Simulation summary

| Formula | Case | Functional | Remark | Smallest bond length d(Hf–O) [Å] | Longest Hf–O bond length [Å] | d(Hf–O_ads) [Å] |
|---|---|---|---|---|---|---|
| hydroxylated m-HfO<sub>2</sub>(-111) slab with 2.3 singly coordinated and 2.3 bridge-bonded OH groups per nm² of surface | surface Hf atom (bonded to 6 O, and to O of the adsorbate; 1.6 Å below the adsorbate-free surface's top heavy atom) beside the adsorbed product of the step O-SiMe2(NMe2)* + H2O → O-SiMe2(OH)* + HNMe2 (earlier: SiMe2(NMe2)2 binds at O-H and loses NMe2 as HNMe2), at a coverage of 0.76/nm² | r²SCAN+rVV10 | the product may have lower forms | 2.05 | 2.28 | 2.26 |